Task: estimate the harmonic transition-state theory on RPBE//rev-vdW-DF2 result for the reaction Si2Cl6* → 2 SiCl3* on Si-terminated PtSi(011) (axes b < a < c) precovered with 17.7 Pt per nm² (1.58 nm² cell) (remark: a lower path, on which other bonds change too, may exist; only an estimate, as no saddle converged; may be too fast, as any rise to the separated fragments isn't counted; the reactant is unbound in this method, so this means little).
Answer: log10(k_f/s⁻¹) at 200 °C 3.0, log10(k_f/s⁻¹) at 300 °C 4.8 and log10(k_f/s⁻¹) at 400 °C 6.0